Computed values

Q: What does PBEsol give for vacancy-compensated La-doped Pca2₁ Hf0.5Zr0.5O2, La on 6.25% of cation sites and vacancies on 1.56% of O sites ((001)-oriented film, ε = -3% (biaxial), one Hf15Zr15La2O63 special quasirandom structure, monodomain, x1 along the long cell axis, x3 along P referenced to fluorite) (remark: not checked against measurements)?
A: The stiffness matrix element C44 is 84 GPa, the stiffness matrix element C55 is 89 GPa and the stiffness matrix element C66 is 129 GPa.

Q: What does r2SCAN give for polar orthorhombic (Pca21) ZrO2 with Al on 6.25% of the cation sites and compensating vacancies on 1.56% of the O sites ((001) film at -3% biaxial strain, one quasi-random Zr30Al2O63 cell, single domain, axis 1 the long one and 3 along the polarization as counted from fluorite) (remark: not checked against measurements)?
A: The stiffness matrix element C44 is 70 GPa, the stiffness matrix element C55 is 72 GPa and the stiffness matrix element C66 is 118 GPa.

Q: What does PBEsol give for vacancy-compensated Y-doped Pca2₁ HfO2, Y on 6.25% of cation sites and vacancies on 1.56% of O sites ((001)-oriented film, ε = 0% (biaxial), one Hf30Y2O63 special quasirandom structure, monodomain, x1 along the long cell axis, x3 along P referenced to fluorite) (remark: not checked against measurements)?
A: The stiffness matrix element C44 is 85 GPa, the stiffness matrix element C55 is 81 GPa and the stiffness matrix element C66 is 118 GPa.

Task: estimate the PBEsol result for polar o-phase HfO2 with Zr replacing 75% of the cations plane by plane, in adjacent cation planes normal to its a axis (mechanically free, Zr24Hf8O64 cell, monodomain, long axis as 1, polarization as 3, sign of P taken from the fluorite reference) (remark: not checked against measurements).
Answer: stiffness matrix element C44 84 GPa, stiffness matrix element C55 87 GPa and stiffness matrix element C66 125 GPa